Calculated properties

r2SCAN+rVV10 run on AlNi4PSe4 (P-3m1, no. 164), non-spin-polarized finished: volume = 17.1 Å³/atom
r2SCAN+rVV10 run on Ti2CO2 (Pmmn, no. 59) finished: net moment = 0.00 μB/atom
r2SCAN+rVV10 run on Ni3Cs2Te4 (Ibam, no. 72) finished: energy of formation = -0.51 eV/atom
an optimally tuned hybrid run on CaB2O4 (P2_1/c, no. 14) finished: computed band gap = 10.21 eV
r²SCAN run on Mg3Cs2H8 (C2/m, no. 12) finished: mass that the first step gives off as H2 = 0.58 %
r2SCAN+U+rVV10 run on W2TiO7 (P2_1, no. 4) (remark: the magnetic order is undecided) finished: largest atomic moment = 0.96 μB, magnetisation = 0.21 T, lead of parallel spins over the best other order = 0.0 meV per magnetic atom
r2SCAN+rVV10 run on ZnY2As2Se (R3m, no. 160) finished: net moment = 0.00 μB/atom
r²SCAN run on MgBa6F14 (R-3, no. 148) finished: computed band gap = 7.09 eV